Formula & Symmetry & Case & Theory & Remark & Result \\
\hline
trigonal Ga$_{2}$AlB$_{3}$P$_{6}$ & P3m1 & - & vdW-DF-C09 & - & density of states within about 0.4 eV of the Fermi level 0.270 states/eV per atom \\
GeSi2C2Sn & P3m1 & +3.6% biaxial strain in the (0001) plane & PET-MAD-S 1.6 (machine-learned potential) & - & volume 16 Å³ per atom \\
orthorhombic RuCoNi$_{3}$Al$_{5}$ & Amm2 & - & r2SCAN+rVV10 & doubtful: it includes the strain energy of another functional's geometry & energy of formation -0.7 eV per atom \\
Ni2InSb & Pmn21 & -1% uniaxial strain along [010] & GGA-PBEsol & - & longest distance from Sb to its first shell of neighbours 2.624 Å; mean transverse strain 0.446 % \\